Simulation summary

r2SCAN gives intermetallic CoRh<sub>2</sub> [P-6m2] a D<sub>calc</sub> of 11.27 g/cm³, a cohesive energy E<sub>c</sub> of 5.16 eV per atom and a DOS at E<sub>F</sub> of 0.792 per eV per atom. r²SCAN+rVV10 predicts that ordered HfTe<sub>0.5</sub>Se<sub>1.5</sub> [P-3m1] has a D<sub>calc</sub> of 7.43 g/cm³, an energy relative to the most stable decomposition products of 11 meV atom⁻¹ and a cohesive energy E<sub>c</sub> of 5.39 eV per atom. r2SCAN predicts that a neutral S vacancy in KNa13Ra7Ba14Hg7As14S14 [P3] has a net magnetic moment of the vacancy supercell relative to the pristine supercell of 0.00 Bohr magnetons. r²SCAN+U predicts that TlCa5Co2(SeO3)8 [C2] (remark: the magnetic order is undecided) has a maximum local magnetic moment of 2.50 Bohr magnetons, a spontaneous magnetization of 0.11 T and an E(lowest non-FM order) − E(FM) of 0.0 meV per magnetic atom. r2SCAN gives Ag<sub>2</sub>SnF<sub>8</sub> (silver tin fluoride) [C2/m] a ΔE<sub>f</sub> of -1.9 eV per atom. r2SCAN gives a (3 1 0)-oriented surface of A15 PtTi<sub>3</sub> a surface energy γ of 2.3 J/m2. r²SCAN+rVV10 gives Na<sub>3</sub>Lu<sub>2</sub>InP<sub>6</sub>S<sub>18</sub> [C2] (no spin) a D<sub>calc</sub> of 3.15 g/cm³ and a cohesive energy E<sub>c</sub> of 3.96 eV per atom. r2SCAN predicts that Sc<sub>2</sub>Ni<sub>6</sub>B (scandium nickel boride) [Fm-3m] has a volume of 12 Å³/atom. rev-vdW-DF2 gives Ga<sub>3</sub>O<sub>4</sub>F [C2/m] a D<sub>calc</sub> of 5.57 g/cm³ and an energy relative to the most stable decomposition products of 25 meV atom⁻¹. r2SCAN gives BiBeO(PO4) [P31] a ΔE<sub>f</sub> of -2.3 eV per atom. G0W0 with spin-orbit coupling gives orthorhombic zinc tantalate a computed E<sub>g</sub> of 6.0 eV. Measurements on it find a band gap of 4.36 eV. r2SCAN predicts that the (101) surface of ZnB12C2 [Imma] has a valence band maximum below the vacuum level of 4.8 eV.